Computed values

Formula, System, Theory, d(Ru-N) for the reacting bond of reactant 1 [Å], Mayer bond index for the Ru-N bond that reacts in the first reactant, Ru partial charge in the first reactant (Hirshfeld scheme) [e], "Al–Cl bond length (reacting bond, second reactant) [Å]", Mayer bond order of the second reactant's reacting aluminum–chlorine bond, Hirshfeld charge on Al in the second reactant [e]
gas-phase ligand exchange Ru(Me-amd)2(CO)2 + AlCl3 → Ru(Me-amd)Cl(CO)2 + Al(Me-amd)Cl2, "Me-amd: N,N'-dimethylacetamidinate", ωB97X-D3(BJ), 2.09, 1.02, 0.42, 2.07, 1.27, 0.54